Within rev-vdW-DF2, hydrogen loss from adsorbed CH3CH2OH (CH3CH2OH* → CH2CH2OH* + H*) on the Ru(0001) slab carrying 1.9 preadsorbed C5H4Me groups per nm² (1.59 nm² cell) is found to have a C-H bond length in the transition state (breaking bond) of 1.52 Å, an absolute value of the transition-state imaginary frequency, frozen slab of 961 1/cm, a net QTAIM charge on the adsorbate in the transition state of -0.21 e and a zero-point vibrational energy correction to the forward reaction barrier of -0.16 eV.
Within rev-vdW-DF2, the reaction CHCCHCHCCH* → CHCCHCHCC* + H* on Rh(100) is found to have a C-H bond length in the transition state (breaking bond) of 1.56 Å, an absolute value of the transition-state imaginary frequency, frozen slab of 822 1/cm, a net QTAIM charge on the adsorbate in the transition state of -0.81 e and a zero-point vibrational energy correction to the forward reaction barrier of -0.14 eV.